DFT results

Within PBEsol+DMFT, orthorhombic La1 Mn2 N1 Si1 in Cmcm (+1.5% uniaxial strain along [100], other dimensions held) is found to have a largest lasting moment of a d shell in the paramagnet of 3.657 μB and a largest instantaneous moment of a d shell of 3.846 μB. Within r2SCAN+D3(BJ)+SOC, hexagonal P1 Rb1 Zn1 in P6̄m2 is found to have a volume of 25.5 Å³/atom.